Simulation summary

Calculations on the etch step HBr(g) → Br (on 1 Ga) + H (on 1 O) (HBr splitting its H-Br bond, starting over Ga and O) on fluorinated β-Ga2O3(010), with 2.9 terminal F and 8.7 bridging F per nm² (1.37 nm² cell) with transition-state theory on RPBE//r²SCAN+rVV10 (remark: not checked against measurements; the surface is metastable, as it has a lower form) yield a log10 of the rate of crossing the barrier in s⁻¹ (from the gas at 1 Torr, per free site, 250 °C) of -2.8 and a log10 of the rate of crossing the barrier in s⁻¹ (from the gas at 1 Torr, per free site, 600 °C) of -0.6.

With PBEsol + transition-state theory with r²SCAN vibrations, we obtain for NiSi (Pnma) (stoichiometric crystal) (remark: the same calculation in r2SCAN missed its lab check on diffusion in compounds; a lower path may exist) a Arrhenius activation energy at 300 °C of the net-transport (not tracer) diffusivity of whole formula units (along c) of 3.20 eV, a log10 of the net-transport (not tracer) diffusivity of whole formula units in cm²/s at 100 °C (along c) of -43.8, a log10 of the net-transport (not tracer) diffusivity of whole formula units in cm²/s at 300 °C (along c) of -28.7 and a log10 of the net-transport (not tracer) diffusivity of whole formula units in cm²/s at 400 °C (along c) of -24.6.

Calculations on an O atom (bonded to 2 In, 1 Ga and 1 Zn; 2.72 Å from the defect) at an O vacancy (charge +2; the missing O was bonded to 1 In, 1 Ga and 1 Zn; nearest metals In at 2.3 Å, Zn at 2.5 Å, Ga at 2.7 Å, In at 3.4 Å and In at 3.5 Å) in a-In–Ga–Zn–O with cation ratio In:Ga:Zn = 1:1:4 with LAK on r²SCAN geometries (remark: such values missed their lab check; a learned potential made the glass) yield a quadrupole coupling C_Q of ¹⁷O of 2.45 MHz.

Calculations on CoSi(301) surface (P2_13) (outer planes as cut: Si/Si/Co/Co at depths of 0.0/0.1/0.4/0.6 Å) with RPBE//rev-vdW-DF2 (remark: not checked against measurements) yield a surface energy of 2.14 J/m2.

Calculations on oxygen interstitial defect in a-In-Zn-O, In/Zn = 5/1 (at a site where it rests at charge 0 as a peroxide ion, with O bonded to In at 2.19 Å, In at 2.26 Å, In at 2.37 Å, and O bonded to In at 2.18 Å, Zn at 2.20 Å, In at 2.23 Å) with HISS (remark: a learned potential made the glass; not checked against measurements, and a related check on crystals missed; a single hole may be bound too weakly; one site in one model; a lower form of another sort isn't counted) yield an effective correlation energy U of -0.81 eV.

With PBEsol, we obtain for polar orthorhombic Hf0.5Zr0.5O2 (space group Pca2_1) with 3.12% of the cations replaced by Lu and 3.12% by Ta (stress-free, one quasi-random Hf15Zr15LuTaO64 cell) (remark: not checked against measurements) a mean optical permittivity of 5.34.

With r²SCAN+SOC + Boltzmann transport with a constant relaxation time, we obtain for ScAu2 (I4/mmm) (r2SCAN structure) (remark: the same calculation in r2SCAN missed its lab check on Hall coefficients for a constant mean free path; the mean Hall coefficient's sign depends on the scattering that is assumed) an ordinary weak-field Hall coefficient at 295 K (negative if electron-like) (field along a) of -3.37 ×10⁻¹⁰ m³/C, an ordinary weak-field Hall coefficient at 295 K (negative if electron-like) (field along c) of 1.68 ×10⁻¹⁰ m³/C and an ordinary weak-field Hall coefficient at 295 K (negative if electron-like) (averaged over directions) of -1.69 ×10⁻¹⁰ m³/C.

With r2SCAN, we obtain for Pt on C's site in C (Fd-3m) (remark: the spin is unsure) a unpaired electrons (charge +2) of 0.0, a unpaired electrons (charge +1) of 1, a unpaired electrons (charge 0) of 0.0 and a local moment on the Pt atom (charge +1, in its PAW sphere) of 0.35 μB.

With r2SCAN, we obtain for Al-doped 4H-SiC (P6₃mc, 0.781% of Si sites substituted, 3.8×10²⁰ cm⁻³) (periodic array of neutral dopants, site beside 4 C (hexagonal), at the undoped r2SCAN lattice, site symmetry 3m) (remark: not checked against measurements; another form is close in energy, and other methods may prefer it) a lattice strain along c if the cell were freed of 0.071 %, a lattice strain perpendicular to c if the cell were freed of 0.031 %, a linear lattice strain per dopant density of 1.17 Å³ and a calculated change in the band gap from the dopants' lattice strain alone of -0.002 eV.

With r²SCAN-D4/SMD//B3LYP-D4, we obtain for the aqueous cleavage of the Si-N bond of SiF3-NHSiH3 (a cluster model of silicon nitride) by HF with HCl (3 further explicit waters, etchant at 1 mol/L, its parts already together, associative path) (remark: this method missed its lab check) a Gibbs energy of the fourth transition state relative to the separated reactants (Si-N breaks and H transfer, 25 °C) of 12.1 kJ/mol and a Gibbs energy of the product complex relative to the separated reactants (25 °C) of -60.7 kJ/mol.

With CCSD(T)//ωB97X-D3(BJ), we obtain for the dissociation of PbBr2 into PbBr and Br in the gas phase (remark: not checked against measurements) a bond dissociation energy at 0 K of 2.86 eV.

Calculations on the cleavage of the Si–O bond by aqueous OH⁻ in the Si(OH)F2-OSi(OH)3 cluster model of SiO2 (3 further explicit waters, etchant at 1 mol/L, associative path) with ωB97M-V/SMD//B3LYP-D4 (remark: this method missed its lab check) yield an electronic energy of the reactant complex relative to the separated reactants of -139.3 kJ/mol, an electronic energy of the first transition state relative to the separated reactants (Si-O forms and H transfer) of -104.9 kJ/mol, an electronic energy of the intermediate relative to the separated reactants (adduct) of -163.9 kJ/mol, an electronic energy of the second transition state relative to the separated reactants (Si-O breaks) of -89.9 kJ/mol and an electronic energy of the product complex relative to the separated reactants of -151.6 kJ/mol.

With HSE06, we obtain for the vacancy–vacancy complex (V_Ge–V_O) in rutile GeO2 (charge -1, spin 1/2, about Cs symmetry, nucleus: Ge with 6 O at 1.87 to 1.95 Å, 3.36 Å from the atom with the most spin) (remark: the isotropic part lacks core polarization) a principal ⁷³Ge hyperfine value (smallest in size) of 0.47 MHz, a principal ⁷³Ge hyperfine value (middle in size) of 0.65 MHz and a principal ⁷³Ge hyperfine value (largest in size) of 0.66 MHz.

With rev-vdW-DF2, we obtain for SiI4 on the Si-terminated (110) surface of Mo3Si (remark: this method missed its lab check; some starts fell apart, so it may be short-lived) an adsorption energy (negative if bound) of -2.56 eV and a formation energy (against HI(g), SiH4(g) and H2(g)) of -5.22 eV.

With a collision-limit estimate on r²SCAN-D4//PBE0-D3(BJ), we obtain for the gas-phase reaction RhI3 → RhI2 + I (remark: not checked against measurements; a ground state's spin is unsure) a log10 of an upper bound on the high-pressure rate constant in s⁻¹ (200 °C) of -3.0, a log10 of an upper bound on the high-pressure rate constant in s⁻¹ (300 °C) of 0.3 and a log10 of an upper bound on the high-pressure rate constant in s⁻¹ (400 °C) of 2.7.

Calculations on a surface Ru atom (bonded to H, 6 Al and 4 Ru, and to Si of the adsorbate; 0.1 Å above the adsorbate-free surface's top heavy atom; one of 4 alike) beside reacted Si2H6 (split into 2 × SiH (on Ru) and 4 × H (on Ru)) on clean (110) surface of RuAl (coverage 1.00 per nm²) with PBEsol ΔSCF on r²SCAN+rVV10 geometries (remark: its lab check passed, but had no case like this; its calibration, in a metal, may not carry over; other products may be lower) yield a core-level Ru 3d5/2 binding energy (from the Fermi level, calibrated to one measured line) of 279.01 eV.

Calculations on adsorbed atomic H on clean (110) surface of molybdenum (coverage 0.89 per nm²) with r²SCAN on r²SCAN+rVV10 geometries yield a work function with the adsorbate of 4.63 eV.

Calculations on anatase TiO2 co-doped with 1 Y and 1 Sb on Ti sites per 8 formula units (lowest arrangement found, stress-free, space group P1) with r²SCAN+rVV10 (remark: not checked against measurements) yield a largest displacement of O from its ideal site of 0.59 Å.

With r²SCAN+rVV10//rev-vdW-DF2, we obtain for Mo(NH)F3* → Mo(NH)F2* + F* on the Mo/N-terminated β-Mo2N(001) surface (remark: the same calculation in rev-vdW-DF2 missed its lab check) an activation barrier from the adsorbed reactant of 1.12 eV.

Calculations on the reaction [C5H7O2]* + Ru(tmm)(CO)3 → [C5H7O2]Ru(tmm)(CO)2* + CO (Ru(tmm)(CO)3 = tricarbonyl(trimethylenemethane)ruthenium) at a full inhibitor layer of acetylacetone (enol) (bound by Hacac + OH* → C5H7O2* + H2O; 3.0 per nm²) on monoclinic ZrO2(-111), hydroxylated (4.5 bridging OH per nm²) (1.33 nm² cell, gas at 10 Pa) with transition-state theory on optB88-vdW//r²SCAN+rVV10 (remark: not checked against measurements; from a constrained structure, not a true saddle; with estimated vibrations) yield a log10 of the rate constant of the reaction from the adsorbed state in s⁻¹ (250 °C) of -34.6.

With DLPNO-CCSD(T)/CBS//B3LYP-D4 plus ωB97M-V/SMD solvation, we obtain for Si–Si cleavage through NH3-assisted water attack on Si(SiH3)F2-SiH3 (a molecular model of silicon) in aqueous solution (3 further explicit waters, etchant at 1 mol/L, associative path) (remark: this method missed its lab check; the change with temperature is unreliable) a log10 of the Eyring rate per bond in s⁻¹ (80 °C, 1 mol/L of etchant) of 4.1.

Calculations on the gas-phase reaction SiMe3Cl + H2O → SiMe3(OH) + HCl with PBE0-D3(BJ) yield a reaction enthalpy at 298 K of 16.9 kJ/mol and a reaction entropy at 298 K and 1 bar of 6 J/(mol K).

Calculations on a Be atom occupying a Hf lattice site in m-HfO2 (charge -2, Be relaxed off the site, like an interstitial beside a vacancy, no free-carrier scattering, averaged over directions) with r²SCAN + T-matrix and Boltzmann transport (remark: this method missed its lab check on dopants that give free carriers; the defect's scattering is probably a little low; the host's anharmonic force constants fit less well than usual) yield a threshold defect concentration (lowering the lattice thermal conductivity at 300 K by 10%) of 3.1e+19 cm⁻³ and a threshold defect concentration (lowering the lattice thermal conductivity at 300 K by 50%) of 4.2e+20 cm⁻³.

With harmonic transition-state theory on rev-vdW-DF2, we obtain for the reaction SiClI2* → SiClI* + I* on Mo/Si-terminated tetragonal MoSi2(110) (remark: this method missed its lab check on barriers; further bonds break past the saddle) a log10 of the forward rate constant in s⁻¹ (200 °C) of 11.1, a log10 of the forward rate constant in s⁻¹ (300 °C) of 11.3, a log10 of the forward rate constant in s⁻¹ (400 °C) of 11.5 and a log10 of the backward rate constant in s⁻¹ (300 °C, per site at unit coverages) of 12.9.

Calculations on the gas-phase reaction SeEt2 + NH3 → SeEt(NH2) + C2H6 with CCSD(T)//PBE0-D3(BJ) (remark: not checked against measurements) yield a reaction enthalpy at 298 K of 42.4 kJ/mol.

Calculations on scission of surface-bound CNC(CH3)(O)NC into surface-bound CH3C(O)NC and CN on Rh(111) with rev-vdW-DF2 (remark: this method missed its lab check) yield an activation barrier from the adsorbed reactant of 0.05 eV.

Calculations on the reaction Mo(cht)(CO)2* + H2 → Mo(cht)(CO)(H2)* + CO on a-Si3N4 (NH2: 4.3 nm⁻², NH: 4.3 nm⁻²) after Mo(cht)(CO)3(g) → Mo(cht)(CO)2(ads) + CO(g) (1.16 nm² cell, gas at 10 Pa) with transition-state theory on ωB97M-V//r²SCAN+rVV10 (remark: not checked against measurements; its edge-sharing tetrahedra may be unusually reactive; one patch of a glass that a learned potential made; the slab has a lower form; with estimated vibrations) yield a log10 of the net rate per site in s⁻¹, ignoring competing reactions (150 °C) of -18.4, a log10 of the net rate per site in s⁻¹, ignoring competing reactions (250 °C) of -14.2, a log10 of the net rate per site in s⁻¹, ignoring competing reactions (350 °C) of -11.4 and a log10 of the net rate per site in s⁻¹, ignoring competing reactions (450 °C) of -9.3.

With PBEsol ΔSCF on r²SCAN+rVV10 geometries, we obtain for an F atom (bonded to C; F-C 1.38 Å; one of 2 alike) of intact adsorbed hexafluorobutadiene on pristine (0001) facet of α-phase Al2O3 (coverage 0.73 per nm²) (remark: its lab check passed, but had no case like this) a core-level F 1s binding energy (from the vacuum level of the adsorbate-free surface, calibrated to one measured line) of 691.14 eV.

With RPBE on rescaled r²SCAN geometries, we obtain for the V_Ru–F complex in RuSi (Pm-3m) (remark: not checked against measurements) a log10 of the vacancies per host atom needed to trap half of the F (100 °C) of -38.7, a log10 of the vacancies per host atom needed to trap half of the F (400 °C) of -22.1 and a log10 of the vacancies per host atom needed to trap half of the F (800 °C) of -14.4.

Calculations on the bromine–silver neutral-atom pair in isolation (lowest electronic state found, spin-unrestricted) with scalar-relativistic PBE0 (remark: unlike r2SCAN's) yield a net number of unpaired spins (0.4 Å apart) of 2.

Calculations on [TiO(C2H4NO2)(OH)3(H2O)]²⁻ dissolved in water (distorted octahedral, singlet, ligand bound by 1 amine N; ligand, in any protonation state: glycinate) with ωB97M-V/SMD//B3LYP-D4 with no outer waters yield a Wiberg bond order from Ti to the ligand's amine N of 0.29, a Wiberg bond order from Ti to oxo of 1.73, a lowest Wiberg bond order from Ti to hydroxide of 0.63, a highest Wiberg bond order from Ti to hydroxide of 0.66 and a Wiberg bond order from Ti to water of 0.10.

With ωB97X-D3(BJ), we obtain for gaseous GaMe(SiMe3)⁻ (singlet, anion of: methyl(trimethylsilyl)gallium) a zero-point energy of 3.938 eV.